Computed values

We ran PBEsol ΔSCF on r2SCAN+rVV10 geometries on an Al atom (bonded to 2 C and Cl, and to N of the surface) of intact adsorbed AlMe2Cl on AlN(10-10) slab with each top Al terminated by a single NH2 and each top N by a single H (1.08 nm⁻² coverage) (remark: not checked against measurements) and found that its Al 2p3/2 core-level shift with respect to Al bound to 2 C and Cl in gaseous dimethylaluminum chloride is -3.17 eV.
When a surface Al atom (bonded to 3 O, and to O of the adsorbate; 0.6 Å below the adsorbate-free surface's top heavy atom) beside reacted EtOH (split into C2H5O (on Al) and H (on O)) on bare non-crystalline Al2O3 (0.90 nm⁻² coverage) is calculated with PBEsol ΔSCF on r2SCAN+rVV10 geometries (remark: one small patch, and a learned potential made the glass; other products may be lower), the Al 2p3/2 chemical shift referenced to the substrate's own Al 2p3/2 line is 0.02 eV.